rev-vdW-DF2 run on reaction Cu(C2H4)* → Cu* + C2H4* on Al/Cu-terminated θ-CuAl2(101) finished: stretched Cu-C bond length in the TS geometry (bond breaking) = 3.00 Å, imaginary frequency of the transition state (magnitude, rigid slab) = 69 cm-1, Q_ads^TS (Bader, net) = -1.73 e, change in forward activation energy on including zero-point energy = -0.06 eV